compound  space group  functional  V/N [Å³ per atom]
tetragonal Ag16InGa8Al7Te32  I-4, No. 82  r²SCAN+rVV10  30